Simulation summary

When Ir Σ5 (001) twist GB (fcc) with C (1 solute atom per 0.74 nm²) is calculated with r2SCAN meta-GGA (remark: not checked against measurements), the free-surface segregation energy, ΔE_seg^FS, relative to interstitial solute in bulk Ir, for the lowest-energy site on either fracture surface (negative = segregation favored) is -3.02 eV.
When C segregant at the Ta-terminated Ir(111)/WC-type TaN(0001) coincidence interface (Γ = 1/1.02 atoms/nm², 16:13 interface supercell, twisted by 13.9°, TaN lattice strained 2.7% and 2.7%) is calculated with r2SCAN meta-GGA (remark: not checked against measurements; an idealized interface, with no sites tried inside the TaN; the host has moments that may be an artifact; the conductor would break within itself first), the ΔEFS of an interstitial solute, bulk Ir site to Ir fracture surface (negative if bound) is -2.38 eV.